{"formula": "Ru-for-Si substitution at the (112)[1-10] symmetric tilt grain boundary in MoSi2 with the C11b structure", "case": "Si-site substitution at the loosest site, GB area per solute 0.82 nm²", "xc": "r²SCAN", "remark": "not checked against measurements", "solute binding energy relative to a substitutional site in bulk MoSi2, negative if bound [eV]": -1.06}